{"formula": "Si5C", "sg": "P3m1, No. 156", "case": "boron at the carbon position, substitution level 1/4", "xc": "DFT-PBE", "lattice constant a [Å]": 3.598, "lattice constant c [Å]": 9.120, "mean distance from the doped site to its 4 nearest neighbours [Å]": 2.124, "change in volume per atom [%]": 0.369}
{"formula": "NiIn2", "sg": "I4/mcm, No. 140", "xc": "DFT-PBEsol", "remark": "doubtful", "density of states within about 0.2 eV of the Fermi level [states/eV per atom]": 0.438}
{"formula": "Al2BAs3", "sg": "P3m1, No. 156", "case": "silicon at the boron position (site 2 of 2), substitution level 1/6", "xc": "DFT-PBEsol", "remark": "doubtful", "net spin moment of the cell [μB]": 0.375, "largest spin moment on one atom [μB]": 0.050}
{"formula": "Ti2AlSi2Ge", "sg": "C2, No. 5", "xc": "DFT-r2SCAN", "density of states within about 0.4 eV of the Fermi level [states/eV per atom]": 0.506, "energy of mixing from TiSiGe and TiAlSi in the Fdd2 structure [meV/atom]": -7.233}